Calculated properties

Task: estimate the hybrid DFT (HSE06) result for CaFeNiSi2 (I-4m2).
Answer: electronic DOS in a window of about ±0.4 eV centered on the Fermi energy 0.277 states/eV per atom

Task: estimate the r2SCAN+D3(BJ) result for LaBrI₂ (Cmcm, orthorhombic).
Answer: V/N 37.3 Å³ per atom

Task: estimate the DFT-LDA result for AtBr2Cl (Cmc21).
Answer: harmonic mean of the directional hole effective masses 1.169 m₀, Hill-averaged shear modulus GH 9.93 GPa, Hill-averaged Young's modulus 25.92 GPa, highest phonon frequency at q = 0 for the cell used in the calculation 236.0 cm⁻¹ and νH 0.305

Q: What does SG4 give for a gallium atom occupying an aluminum lattice site in Al₂SrP₂ (P6₃/mmc, hexagonal) (1 in every 12 substituted)?
A: The calculated HOMO-LUMO energy gap ΔEHL is 0.000 eV.

Task: estimate the DFT (r2SCAN) result for a neutral magnesium monovacancy (10-fold site) in InAu₂Mg₄ (R3̄m, rhombohedral) (pure-element reservoirs, 28-atom supercell).
Answer: E_f 0.53 eV

Q: What does DD-r2SCANH give for MgHgZn4Te6 (Cm)?
A: The calculated width of the largest electronic gap close to EF is 1.935 eV and the calculated HOMO-LUMO energy gap ΔEHL is 1.935 eV.

Task: estimate the DFT (r2SCAN) result for a (100)-oriented surface of Pd₈As₂P (C2/m, monoclinic) (13.5-Å-thick slab).
Answer: electronic DOS in a window of about ±0.2 eV centered on the Fermi energy 0.434 states/eV per atom

Task: estimate the PBEsol+DMFT result for Na substituting for Fe in Fe3Ge (Pm-3m) (1 in 24).
Answer: largest lasting magnetic moment of any d shell in the paramagnetic regime 1.937 μ_B and maximum instantaneous local moment of a d shell 2.400 μ_B

Q: What does hybrid DFT (HSE06) give for Pb substituting for In in Au5In (P4/mmm) (1 in 4)?
A: The energy of substitution is 0.68 eV.

Q: What does DFT (PBEsol) give for a rhenium atom occupying a manganese lattice site in AlAu₅Mn (P4/mmm, tetragonal) (1 in every 4 substituted)?
A: The energy of substitution is 2.77 eV.

Task: estimate the hybrid DFT (HSE06) result for GaIn₂Mg₅ (I4/mmm, tetragonal).
Answer: electronic DOS in a window of about ±0.2 eV centered on the Fermi energy 0.355 states/eV per atom

Q: What does hybrid DFT (HSE06) give for MnK₂I₅Cl (I4mm, tetragonal) (remark: doubtful: the cell and its end members may not have kept one structure)?
A: The mixing enthalpy with respect to Fm3̄m K₂MnCl₆ and Fm3̄m K₂MnI₆ is 5.410 meV per atom.

Task: estimate the DFT (PBEsol) result for TiNbMnRu (F-43m).
Answer: electronic DOS in a window of about ±0.2 eV centered on the Fermi energy 0.330 states/eV per atom, mean magnitude of the group velocity on the Fermi surface 4.031 10⁵ m/s, Hill-averaged shear modulus GH 102.1 GPa, Hill-averaged Young's modulus 267.6 GPa, elastic modulus C11 438.1 GPa and elastic modulus C12 133.6 GPa

Task: estimate the DFT (r2SCAN) result for a (110)-oriented surface of Fe₅V₄Nb (P4/mmm, tetragonal) (4.0-Å-thick slab) (remark: doubtful).
Answer: magnetic moment per atom 0.12 Bohr magnetons per atom

Task: estimate the hybrid DFT (HSE06) result for a (112̄0)-oriented surface of MgRbSbBr₆ (P312, trigonal) (14.1-Å-thick slab).
Answer: γ_surf 0.10 J m⁻²

Task: estimate the SevenNet-0 (machine-learned potential) result for a (101)-oriented surface of PbCaBa (P4/nmm, tetragonal) (17.8-Å-thick slab).
Answer: γ_surf 0.51 J m⁻²

Task: estimate the PET-OMAD-S (machine-learned potential) result for neutral platinum on the magnesium site (next to 7 Pt and 1 Rh) in Pt₂RhMg₃ (P3̄m1, trigonal) (pure-element reservoirs, 48-atom supercell).
Answer: E_f 1.55 eV

Q: What does hybrid DFT (HSE06) give for Y4Pt6ZnPdCd4 (Cm)?
A: The electronic DOS in a window of about ±0.4 eV centered on the Fermi energy is 0.369 states/eV per atom.

Q: What does DFT (PBEsol) give for Sn7GeS2Se4Te2 (I4mm)?
A: The V/N is 26.8 Å³ per atom.

Q: What does DFT (r2SCAN) give for Cs2MgZnTl2F8 (Amm2)?
A: The V/N is 17.9 Å³ per atom.

Q: What does r2SCAN+SOC give for Hf2WGa3 (R-3m)?
A: The V/N is 17.0 Å³ per atom.

Task: estimate the DFT (PBEsol) result for Ta5Nb3W8 (Cmm2).
Answer: compression modulus 259 GPa

Task: estimate the hybrid DFT (HSE06) result for Sr₅As₃ (P6₃/mcm, hexagonal).
Answer: electronic DOS in a window of about ±0.4 eV centered on the Fermi energy 0.204 states/eV per atom

Q: What does DFT (PBEsol) give for Zn₄AgSr₅ (P4/mmm, tetragonal)?
A: The ΔEf is -0.16 eV per atom.

Q: What does DFT (r2SCAN) give for an arsenic atom occupying a manganese lattice site (11-fold site) in Mn₂Ge (P6₃/mmc, hexagonal) (1 in every 24 substituted) (remark: doubtful)?
A: The total magnetic moment per cell is 74.04 μ_B.

Q: What does MACE-MPA-0 (machine-learned potential) give for a (112̄0)-oriented surface of Cu₃Pt (R3̄m, rhombohedral) (4.0-Å-thick slab)?
A: The γ_surf is 1.65 J m⁻².

Task: estimate the hybrid DFT (HSE06) result for a gold atom occupying a palladium lattice site (4-fold site) in AgPd₃La₂P₄ (C222, orthorhombic) (1 in every 9 substituted).
Answer: electronic DOS in a window of about ±0.4 eV centered on the Fermi energy 0.256 states/eV per atom

Task: estimate the DFT (r2SCAN) result for O substituting for H (12-fold site) in Ba2H3Br (P-3m1) (3.7% O).
Answer: lattice constant a 4.442 Å, lattice parameter c 7.658 Å, ⟨dNN⟩ (dopant site, 12-fold coordination) 2.871 Å and relative change in volume per atom -0.234 %

Task: estimate the HSE12 result for a (010)-oriented surface of NiPdPt₂Fe₂ (Cm, monoclinic) (3.8-Å-thick slab).
Answer: magnetic moment per atom 1.50 Bohr magnetons per atom

As measured, undoped SiO2 (phase not stated) has a band gap of 9.0 eV (300 K).
Q: What does hybrid DFT (HSE06) give for a magnesium atom occupying a silicon lattice site (site 2 of 2) in silicon(IV) oxide (P1̄, triclinic) (1 in every 12 substituted)?
A: The calculated width of the largest electronic gap close to EF is 4.809 eV, the calculated HOMO-LUMO energy gap ΔEHL is 1.067 eV, the total magnetic moment per cell is 2 μ_B and the maximum local spin moment is 0.586 μ_B.

Task: estimate the DFT (PBEsol) result for PbNa₂GeCl₆ (R3, rhombohedral).
Answer: compression modulus 19 GPa

Q: What does DFT-LDA give for a neutral Ag vacancy (next to 11 Ag and 1 Cr) in CrAg8 (I4/mmm) (27-atom cell, Cr-rich) (remark: doubtful: it includes the strain energy of another functional's geometry)?
A: The E_f is 1.45 eV.